Task: estimate the DFT (r2SCAN) result for Y_Th in tetragonal Tc2ThSi2 (No. 139) (+1.6% biaxial strain in the (001) plane (indexed on the ordered cell), 1 in 5).
Answer: electronic DOS in a window of about ±0.4 eV centered on the Fermi energy 0.824 states/eV per atom